formula, space group, case, theory, remark, result, expt.
cadmium diarsenide, I4₁22, under 0.5 GPa pressure, HSE06@PBE, -, calculated E_gap 0.91 eV, "CdAs2 (tetragonal, I4122) at ambient pressure: band gap = 1.0 eV"
B20 GaPt, -, -, PET-OMAD-S (machine-learned potential), -, bulk modulus B 181 GPa, -
TiTaCu₂ intermetallic, P4/mmm, fixed TiTaRu₂ cell, PBEsol, -, frequency of the lowest Γ-point optical mode (negative values denote imaginary frequencies) 110.6 cm-1, -
tantalum nickel silicide (TaNiSi), F4̄3m, -, PBEsol, without LO-TO splitting, ω_max(Γ) 310 cm-1, -
rock salt lanthanum monotelluride, Fm3̄m, under biaxial strain of -1.5% in the (111) plane, WC, -, electronic density of states near the Fermi level (within about 0.2 eV) 0.672 states/eV per atom; average electron speed at the Fermi level 6.456 10⁵ m/s, -
YCo2B2, I4/mmm, -, PBEsol, -, single-crystal elastic constant C33 200.8 GPa; single-crystal elastic constant C44 111.1 GPa; isotropic Poisson ratio (VRH) 0.198; isotropic aggregate V_P 6.800 km s⁻¹; transverse acoustic velocity v_T in polycrystalline form 4.172 km s⁻¹; θ_D^el 608.7 K, -
NbMo₂Pt intermetallic, P4₂/mmc, -, r2SCAN, -, cell volume per atom 16.1 Å3/atom, -
rock-salt RbBr, Fm-3m, at 1.5 GPa, PBEsol, doubtful, mean coefficient of linear thermal expansion at T = 300 K 24.35 10⁻⁶/K; thermodynamic Grüneisen parameter γ_th at 300 K 1.406, "RbBr (NaCl structure, Fm-3m) at ambient pressure: Grüneisen parameter = 1.42 (from thermal data); RbBr (NaCl type, Fm-3m) at ambient pressure: linear thermal expansion coefficient = 38.9 10⁻⁶/K"